Calculated properties

Task: estimate the ωB97X-D3(BJ) result for the entrance-channel complex of the gas-phase NbCl5 + CH3SH → Nb(CH3S)Cl4 + HCl protolysis (spin singlet).
Answer: d(Nb–Cl) for the bond broken by the reaction 2.32 Å, Nb–Cl Mayer BO (bond cleaved in the reaction) 1.08, d(H–S) for the bond broken by the reaction 1.34 Å, H–S Mayer BO (bond cleaved in the reaction) 0.94, Nb-S internuclear distance for the bond formed in going from reactants to products 2.70 Å and Mayer bond order of the new Nb–S bond made by the reaction 0.54

Q: What does harmonic transition-state theory on RPBE//rev-vdW-DF2 give for the breakup of surface-bound CH3OH into adsorbed CH3 and OH fragments on the (111) face of rhodium already carrying 3.0 PF3 per square nanometer (1.01 nm² surface supercell)?
A: The log10 of the forward rate constant in s⁻¹ at 200 °C is -6.5, the log10 of the forward rate constant in s⁻¹ at 300 °C is -3.1, the log10 of the forward rate constant in s⁻¹ at 400 °C is -0.6, the log10(k_rev/s⁻¹) at 300 °C, per site at unit coverages is -1.2 and the log10 of the unblocked reaction probability per gas-surface encounter at 300 °C (no blocking by the layer) is -19.7.

Q: What does r²SCAN give for the N interstitial complexed with a Zr atom occupying a Hf lattice site (N_i–Zr_Hf) in baddeleyite-type HfO2 (in the q = +1 charge state)?
A: The ⟨q_Bader⟩ over 2 O atoms at 1.5 Å from the defect centre is -0.94 e, the Bader charge on a single O atom at 2.3 Å from the defect centre is -1.34 e, the Bader charge on a single O atom at 2.4 Å from the defect centre is -1.35 e, the Bader charge on a single O atom at 2.5 Å from the defect centre is -1.30 e, the Bader charge on a single O atom at 3.0 Å from the defect centre is -1.35 e and the Bader charge on a single O atom at 3.1 Å from the defect centre, the lower of 2 distinct values there is -1.35 e.

Task: estimate the r²SCAN result for interstitial H in amorphous In-Hf-Zn oxide (In:Hf:Zn = 3:1:2) (charge -1, with H bonded to In at 1.89 Å, In at 1.94 Å, and 2.40 Å from the nearest O) (remark: a learned potential made the glass; this method's wavenumbers just missed their lab check).
Answer: largest harmonic wavenumber of the hydrogen vibrations 1430 cm-1 and QB(H) -0.48 e

Q: What does HSE06 on r2SCAN geometries give for an O atom (bonded to 3 In at 2.05 to 2.16 Å) in amorphous In-Ga-Zn-O (In:Ga:Zn = 2:3:1) (quenched structure 5, no defects) (remark: such values missed their lab check; a learned potential made the glass)?
A: The NQCC C_Q for ¹⁷O is 4.31 MHz.

Task: estimate the PW6B95-D3(BJ)//ωB97X-D3(BJ) result for the gas-phase ligand exchange WH2Cp2 + SiCl4 → WHCp2Cl + SiHCl3 (remark: not checked against measurements).
Answer: ΔH_rxn at 298 K 16.8 kJ mol⁻¹

Q: What does r²SCAN give for the H interstitial complexed with a Mg atom occupying a Si lattice site (H_i–Mg_Si) in 4H-SiC (k configuration on the Si sublattice, M(q = 0) = 1 μ_B, M(q = -1) = 0 μ_B) (remark: this method missed its lab check)?
A: The (0/-1) charge transition level above the VBM is 0.42 eV and the (0/-1) charge transition level below the CBM is 2.18 eV.

Q: What does HISS give for regular Ga–O bond, near-interface, HfO2 on GaN(0001) (0.0 Å into the GaN from interface 1, the Ga face, (0001), of GaN against HfO2, total charge 0, reaction: among the atoms of Ga-O + H2, a step that breaks O-Hf, O-Hf, Hf-O, Hf-O, Hf-H, Hf-O, O-Hf and H-H and forms O-H, O-Hf, Hf-O, O-Hf, Hf-O, Hf-O, Hf-H and Hf-O) (remark: one path at one site in one model; a more direct path may be much lower; may include a change elsewhere in the stack; the top is that of the reactants' approach, before the bond breaks; not checked against measurements)?
A: The ΔETS vs. neutral site + H2(g) is 1.09 eV.